Calculated properties

Formula, Space group, Case, Functional, B0 [GPa]
Zn2CdHg2Se2Te3, P1, P1 order with 59% unlike pairs, PET-OMAD-S (machine-learned potential), 47
Co6Ge4Pt, P3m1, -, PET-OMat-S (machine-learned potential), 155